First-principles data

Pd substituting for Cu at the (211) twin boundary in θ-CuAl2, most stable site, one solute atom per 0.74 nm² by r²SCAN => d_min(Pd-Al) at the Pd solute 2.50 Å, d_min(Pd-Cu) at the Pd solute 2.52 Å, Bader charge of the Pd solute -3.22 e, Pd solute Voronoi volume 13.0 Å^3